* PdPtSi2 in P21/m, No. 11, -3% equibiaxial strain in (010): PBEsol a-axis lattice constant 5.376 Å, b lattice parameter 3.684 Å, c-axis lattice parameter 5.799 Å, ρ 10.34 g/cm³, average nearest-neighbour interatomic distance 2.402 Å, distance from palladium to the closest atom in its first coordination shell 2.398 Å
* FeMn2CSn in P4/mmm, No. 123, under 4 GPa: PBEsol theoretical bandgap 0.0 eV
* Al2Ga4N5Sb in P3m1, No. 156: PBE cell volume per atom 14 Å³ per atom
* WO2 (tungsten dioxide) in P3221, No. 154, under 9 GPa: LDA density of states N(E) averaged over approximately EF ± 0.2 eV 0.287 states/eV per atom
* 4H-silicon carbide: GW (G₀W₀@PBEsol) theoretical Eg (direct) 4.326 eV; vs observed: SiC (3C, F-43m): smallest direct gap = 6.0 eV (298 K)
* Ga4C in P-43m, No. 215: PBE cell volume per atom 17 Å³ per atom
* LaAgOS in P3m1, at 1.5 GPa: HSE06 theoretical Eg (direct) 1.069 eV
* ordered Ta0.8Nb0.2C in R-3m, No. 166: SevenNet-0 (machine-learned potential) frequency of the lowest Γ-point optical mode (negative values denote imaginary frequencies) 69.58 cm^-1
* SnGeSi4 in Cm, +1.6% uniaxial strain along [100]: PBE density of states N(E) averaged over approximately EF ± 0.4 eV 0.044 states/eV per atom
* AlGaBN3 in Cm, No. 8: LDA average electron effective mass 0.62 m₀
* ordered Mg0.5Zn0.5O in P-4m2, No. 115, +2% equibiaxial strain in (001): LDA cell volume per atom 11 Å³ per atom
* half-Heusler NbCoSb in F-43m, +0.8% biaxial strain in the (001) plane: PBEsol (remark: doubtful: the average over energy may be far from the value at the Fermi level itself, and can even change the other way) density of states N(E) averaged over approximately EF ± 0.2 eV 1.554 states/eV per atom